First-principles data

Task: estimate the binary-encounter-Bethe (BEB) theory on Hartree-Fock orbitals with an ωB97M-V threshold result for gaseous CoO (name: cobalt monoxide) (remark: not checked against measurements; Hartree-Fock's electronic state may differ from DFT's).
Answer: maximum total electron-impact ionization cross section 4.53 Å² and electron ionization (EI) cross-section peak energy 90 eV